r²SCAN+rVV10 run on InTl3TeSe3 (space group Cm, #8) finished: net moment = 0.00 μB per atom
r²SCAN+rVV10 run on Hg7Rb2S8 (space group P-3m1, #164) finished: net moment = 0.00 μB per atom
DFT (r2SCAN) run on BeZr3B5 (space group R32, #155) finished: net moment = 0.00 μB per atom
DFT (r2SCAN) run on AlBAs2 (space group I-42d, #122) finished: net moment = 0.00 μB per atom
r²SCAN+rVV10 run on silicon phosphide (space group P-3m1, #164) finished: net moment = 0.00 μB per atom
DFT (r2SCAN) run on ordered NiIn0.5Ga0.5 (space group P6_3/mmc, #194) finished: net moment = 0.00 μB per atom
r²SCAN+rVV10 run on Ga9Cd5Ag3Te20 (space group R3, #146) finished: net moment = 0.00 μB per atom
r²SCAN+U run on Rh6Au6Co7Ag7O26 (space group R-3, #148) finished: net moment = 0.00 μB per atom
DFT (r2SCAN) run on Ni4CoFe (space group C2/m, #12) finished: net moment = 1.24 μB per atom
PBE0 run on SrClF3 (space group P-6m2) finished: net moment = 0.00 μB per atom
DFT (r2SCAN) run on Nb3C2H (space group Immm) finished: net moment = 0.00 μB per atom
r²SCANh run on Be2GeS4 (space group I-42m) finished: net moment = 0.00 μB per atom
DFT (r2SCAN) run on TlPd6Mn (space group I4mm, #107) (remark: the magnetic order is undecided) finished: net moment = 0.64 μB per atom
r²SCAN+U run on ordered W0.5Mo0.5O2 (space group P-42_1m, #113) finished: net moment = 0.00 μB per atom
DFT (r2SCAN) run on LaBa4O5 (space group I4, #79) finished: net moment = 0.00 μB per atom
HSEsol run on AgHg2GaSCl3 (space group P-1) finished: net moment = 0.00 μB per atom
DFT (PBEsol) run on sodium magnesium phosphate (space group P6_3, #173) finished: net moment = 0.00 μB per atom
DFT (r2SCAN) run on Be7CuLi (space group I4_1md, #109) finished: net moment = 0.00 μB per atom
r²SCAN+rVV10 run on PtSiS (space group Pmn2_1, #31) finished: net moment = 0.00 μB per atom
r²SCAN+rVV10 run on BiSb3I2 (space group C2/m, #12) finished: net moment = 0.00 μB per atom
DFT (r2SCAN) run on HfBiSrO4 (space group I4mm, #107) finished: net moment = 0.00 μB per atom
DFT (r2SCAN) run on MgAl2Ti3O10 (space group P-1) finished: net moment = 0.00 μB per atom
r²SCAN+U run on Bi3Ni2TaO9 (space group P21/c) finished: net moment = 0.00 μB per atom
r²SCAN+rVV10 run on HfGe4S6 (space group R3c, #161) finished: net moment = 0.00 μB per atom